DFT results

[HSE06] Al2ZrO5 in Cmcm, +1% biaxial strain in the (001) plane: calculated bandgap energy = 6.4 eV
[HSE06] ZrVAu in P4/nmm, at 2.5 GPa: calculated bandgap energy = 0.0 eV
[HSE06] Sr3Ba3Te2Se4 in C2, No. 5: calculated bandgap energy = 2.6 eV
[DD-r2SCANH] ordered Mg0.625Cd0.125Zn0.25O in P4/mmm, No. 123: calculated bandgap energy = 3.6 eV
[HSE06] K2AlGaTe4 in I-42m: calculated bandgap energy = 1.9 eV
[HSE06] TlRb2CO3F in P2_1/m, No. 11: calculated bandgap energy = 5.0 eV
[BEEF-vdW] SeS2 in C2, No. 5, uniaxially strained by +1.5% along [010], zero transverse strain (remark: doubtful: it relaxed to a cell whose proportions differ from the given one's by over 8%): calculated bandgap energy = 2.1 eV
[LDA] LaNiIn3 intermetallic in I-4m2, No. 119: calculated bandgap energy = 0.0 eV
[HSE06] MgAg4Sn intermetallic in F-43m, No. 216: calculated bandgap energy = 0.0 eV
[HSE06] Pb2Sn2Se2STe in Cm: calculated bandgap energy = 0.5 eV
[HISS] tin carbide (Sn3C) in P6_3mc, No. 186: calculated bandgap energy = 0.0 eV
[HSE06] MgPb3Se2Te2 in R3m, No. 160, (10-10) in-plane biaxial strain of +2%: calculated bandgap energy = 0.8 eV
[optB88-vdW] AuPO4 in I-4, No. 82, same cell size and shape as AuAsO4: calculated bandgap energy = 1.2 eV
[AM05] CaGeO3 in Cmcm, No. 63, same cell size and shape as CaSnO3: calculated bandgap energy = 1.4 eV
[GGA-PBEsol] ceria (CeO2), (001) in-plane biaxial strain of -0.8%: calculated bandgap energy = 2.0 eV [experimental value: unstrained CeO2 (cubic, Fm-3m): band gap = 3.2 eV]
[SCAN] GeSi3 in P-4m2: calculated bandgap energy = 0.6 eV
[GW (G0W0 from PBEsol)] Cd3ZnMg2Se4Te2 in Cm, No. 8: calculated bandgap energy = 1.6 eV
[GGA-PBEsol] francium rubidium iodide (FrRb3I4) in Cmmm, No. 65: calculated bandgap energy = 3.7 eV
[HSE06] Al5InAs3Sb3 in P3m1, No. 156, -1.5% biaxial strain in (11-20), no Poisson relaxation: calculated bandgap energy = 1.1 eV
[HISS] C15 V2Ta in Fd-3m, No. 227, uniaxially strained by -3% along [110]: calculated bandgap energy = 0.0 eV [experimental value: unstrained V2Ta (C-15, Fd-3m): band gap = 0 eV (a metal, no gap)]
[HSE12s] ordered Ta1.5Nb2.5Al0.5Ga0.5Ge in P1, No. 1: calculated bandgap energy = 0.0 eV
[HSE06] aluminum bismuth selenide (Al5Bi3Se3) in Pmm2, No. 25: calculated bandgap energy = 0.6 eV
[WC] θ-MnN, +2.4% biaxial strain in (001), no Poisson relaxation: calculated bandgap energy = 0.0 eV
[r²SCAN] InGa3Sb2As2 in Pm: calculated bandgap energy = 0.0 eV
[HSE06] ordered In0.75Ga0.25Sb0.25P0.25As0.5 in Cm, No. 8: calculated bandgap energy = 0.0 eV
[HSE06] MoAl5 intermetallic in R-3c, No. 167: calculated bandgap energy = 0.0 eV
[HSE06] CsNaSe in P-6m2: calculated bandgap energy = 2.6 eV
[LDA] beta-NaS: calculated bandgap energy = 1.1 eV
[r²SCAN] Ba4AsBrCl4 in Cm, No. 8: calculated bandgap energy = 1.9 eV
[vdW-DF2] indium gallium telluride (In2GaTe3) in P-3m1, No. 164, (0001) in-plane biaxial strain of -1%: calculated bandgap energy = 0.0 eV
[HSE06] Ag2AsS3 in Imm2, No. 44, (100) in-plane biaxial strain of -3% (remark: doubtful: it relaxed to a cell whose proportions differ from the given one's by over 8%): calculated bandgap energy = 0.0 eV
[DD-r2SCANH] SnPb2SeTe2 in Imm2, No. 44: calculated bandgap energy = 0.5 eV